First-principles data

r2SCAN+rVV10 gives CuAu-ordered Ga2SbAs (P-4m2) (1 + 1 superlattice) a cell volume per atom of 25 Å^3/atom. MACE-MPA-0 (machine-learned potential) predicts that AlBN2 (No. 156) has an E_form of -1.0 eV atom⁻¹.